DFT results

Q: What does HSE06 on r2SCAN geometries give for an O atom (bonded to 2 In and 1 Zn; 2.83 Å from the defect) at an O vacancy holding one H (charge -1; as H on metal; the missing O was bonded to 2 In and 2 Zn; nearest metals Zn at 1.8 Å, Zn at 1.9 Å, In at 2.1 Å, In at 2.5 Å and Zn at 3.6 Å) in amorphous In-Ga-Zn-O (In:Ga:Zn = 4:2:3) (remark: such values missed their lab check; a learned potential made the glass; it may ionize in a larger cell; metals trap two of the electrons, and in HSE06 such forms are almost never as stable as charge +1)?
A: The ¹⁷O QCC (C_Q) is -5.38 MHz.

Q: What does HSE06 on r2SCAN geometries give for an O atom (bonded to 2 In and 2 Ga; 3.21 Å from the defect) at an O vacancy holding two H (charge +2; as one H on metal and a hydroxyl; the missing O was bonded to 2 In, 1 Ga and 1 Zn; nearest metals Ga at 2.0 Å, In at 2.2 Å, Zn at 2.5 Å, In at 2.5 Å and Zn at 3.2 Å) in amorphous InGaZnO4 (remark: such values missed their lab check; a learned potential made the glass)?
A: The ¹⁷O QCC (C_Q) is 3.98 MHz.

Task: estimate the LAK on r2SCAN geometries result for an O atom (bonded to 2 In and 2 Zn; 3.38 Å from the defect) at an O vacancy (charge +2; the missing O was bonded to 1 In, 1 Ga and 2 Zn; nearest metals Zn at 2.6 Å, Zn at 2.9 Å, Ga at 3.1 Å, In at 3.1 Å and In at 3.4 Å) in amorphous In-Ga-Zn oxide (In:Ga:Zn = 3:1:2) (remark: such values missed their lab check; a learned potential made the glass; includes a lasting rearrangement of the glass).
Answer: ¹⁷O QCC (C_Q) 3.17 MHz

Task: estimate the HSE06 on r2SCAN geometries result for an O atom (bonded to 1 In and 2 Zn at 1.90 to 2.03 Å) in a-In-Zn-O (cation ratio In:Zn = 1:2) (quenched sample no. 2, free of defects) (remark: such values missed their lab check; a learned potential made the glass).
Answer: ¹⁷O QCC (C_Q) 4.40 MHz

Task: estimate the r2SCAN with semicore states result for an O atom (bonded to 1 In, 1 Ga and 1 Zn at 1.82 to 2.18 Å) in amorphous In-Ga-Zn-O (In:Ga:Zn = 2:1:1) (quenched sample no. 1, free of defects) (remark: such values missed their lab check; a learned potential made the glass).
Answer: ¹⁷O QCC (C_Q) 4.86 MHz

Task: estimate the LAK on r2SCAN geometries result for an O atom (bonded to 3 Ga; 3.14 Å from the defect) at an O vacancy (charge 0; the missing O was bonded to 3 Ga; nearest metals Ga at 1.5 Å, Ga at 1.7 Å, Ga at 2.2 Å, Ga at 3.3 Å and Ga at 3.5 Å) in amorphous form of Ga2O3 (remark: such values missed their lab check; a learned potential made the glass).
Answer: ¹⁷O QCC (C_Q) 5.71 MHz

Task: estimate the LAK on r2SCAN geometries result for an O atom (bonded to 3 Ga; 3.87 Å from the defect) (the lower in coupling of 2 such) at an O vacancy holding two H (charge +2; as one H on metal and a hydroxyl; the missing O was bonded to 3 Ga; nearest metals Ga at 1.8 Å, Ga at 1.9 Å, Ga at 2.2 Å, Ga at 3.4 Å and Ga at 3.7 Å) in a-Ga-Zn-O (cation ratio Ga:Zn = 5:1) (remark: such values missed their lab check; a learned potential made the glass).
Answer: ¹⁷O QCC (C_Q) 4.97 MHz

Q: What does r2SCAN meta-GGA give for an O atom (bonded to 3 In and 1 Zn; 2.78 Å from the defect) at an O vacancy (charge 0; the missing O was bonded to 3 In and 1 Zn; nearest metals In at 1.8 Å, Zn at 2.4 Å, In at 2.6 Å, In at 2.7 Å and In at 3.0 Å) in a-In-Zn-O (cation ratio In:Zn = 5:1) (remark: such values missed their lab check; a learned potential made the glass; it may ionize in a larger cell)?
A: The ¹⁷O QCC (C_Q) is 3.98 MHz and the electric-field-gradient (EFG) asymmetry η is 0.28.